Benchmark for ferroelectric LiNbO3 (R3c)

Poisson's ratio. Calculations give 0.295 with RPBE, 0.291 with SevenNet-0+D3(BJ) (machine-learned potential), 0.261 with PBE0, 0.252 with r2SCAN0, 0.258 with DFT-PBEsol, 0.261 with hybrid DFT (HSE06), 0.272 with DFT-PBE, 0.249 with DFT (LDA), 0.259 with DFT (r2SCAN), 0.258 with WC, 0.291 with vdW-DF, 0.263 with B3LYP, 0.297 with CHGNet 0.3.0 (machine-learned potential) and 0.257 with vdW-DF-cx. In the lab it is 0.25, 0.258 (trigonal, single crystal, 293 K, Hill average of single-crystal constants, adiabatic, resonance) and 0.261 (trigonal, single crystal, 298 K, Hill average of single-crystal constants, adiabatic, ultrasonic pulse).

Bulk modulus. Calculations give 122 GPa with r2SCAN+rVV10, 105.5 GPa with PET-OMat-S (machine-learned potential), 115 GPa with hybrid DFT (HSE06), 130 GPa with HSE06+D3, 116 GPa with PBE0, 120 GPa with r2SCAN+D4, 122 GPa with r2SCAN+D3, 105 GPa with vdW-DF2, 103.2 GPa with DFT-PBE, 115 GPa with optB86b-vdW, 127 GPa with DFT (LDA), 101.7 GPa with PW91, 115 GPa with WC and 117 GPa with DFT (r2SCAN). In the lab it is 115.4 GPa (single crystal, 298 K, constant E, Reuss value from measured single-crystal elastic constants).

Direct gap. Calculations give 5.79 eV with DD-r2SCANH, 4.24 eV with mBJ, 5.25 eV with GW (G₀W₀@PBEsol), 3.56 eV with DFT-PBE, 3.56 eV with revTPSS, 5.44 eV with G₀W₀@r2SCAN, 3.66 eV with r2SCAN-L, 4.07 eV with DFT (r2SCAN), 10.58 eV with LC-ωPBE, 3.48 eV with optB86b-vdW, 5.04 eV with GW (G₀W₀@PBE), 5.95 eV with PBE0, 3.48 eV with DFT (LDA) and 3.51 eV with DFT-PBEsol. Experiment gives 3.8 eV (smallest direct gap, single crystal, optical absorption), 4.0 eV (smallest direct gap, single crystal, 298 K, direct transition) and 4.3 eV (smallest direct gap, single crystal, 298 K, direct transition).

Density. Calculations give 4.68 g/cm³ with r2SCAN+D4, 4.66 g/cm³ with hybrid DFT (HSE06), 4.63 g/cm³ with vdW-DF-cx, 4.517 g/cm³ with DFT-PBE, 4.7 g/cm³ with r2SCAN+rVV10, 4.67 g/cm³ with PBE0, 4.673 g/cm³ with DFT-PBEsol, 4.68 g/cm³ with r2SCANh, 4.83 g/cm³ with DFT (LDA) and 4.64 g/cm³ with DFT (r2SCAN). Experiment gives 4.7 g/cm³ (point group 3m, single crystal), 4.64 g/cm³ (298 K) and 4.65 g/cm³ (trigonal).

C33. Calculations give 230.3 GPa with WC, 224.3 GPa with PET-MAD-S 1.6 (machine-learned potential), 243 GPa with PBE0, 230 GPa with rev-vdW-DF2, 214 GPa with DFT-PBE, 248 GPa with r2SCANh, 205 GPa with BEEF-vdW, 251.5 GPa with DFT (LDA), 243 GPa with hybrid DFT (HSE06), 195.5 GPa with MACE-MPA-0+D3(BJ) (machine-learned potential), 234 GPa with B3LYP, 229 GPa with vdW-DF-cx, 240.8 GPa with DFT (r2SCAN) and 237.1 GPa with DFT-PBEsol. In the lab it is 241.3 GPa (single crystal, congruent composition), 242 GPa (single crystal, 298 K) and 245 GPa (trigonal, single crystal, 298 K).

Electronic dielectric constant. Calculations give 5.34 with PBE+D3, 5.56 with DFT (LDA), 4.56 with r2SCAN with independent particles and G0W0's gap, on the r2SCAN structure, 4.94 with r2SCAN+D3, 4.92 with r2SCAN, on the r2SCAN+D4 structure, 5.2 with r2SCAN with independent particles and r2SCAN's gap, on the r2SCAN structure, 4.6 with HSE06+D3, 4.53 with hybrid DFT (HSE06), 5.482 with DFT-PBEsol, 4.9 with DFT (r2SCAN), 4.48 with PBE0, 4.53 with B3LYP, 4.69 with r2SCAN shifted to the HSE06 gap and 4.57 with HSE06, on the structure from r2SCAN. In the lab it is 4.5 (single crystal, at 1060 nm, square of refractive index at 1.06 um).